Compound  Symmetry  Case  Theory  Result
monoclinic CrFeB8  P2/m  -  GGA-PBE  formation energy -0.2 eV/atom
monoclinic ordered In0.5Ga0.5Se  Cm  two-dimensional (2D) nanosheet, layer number N = 1  HSE06@PBE  calculated band gap 2.4 eV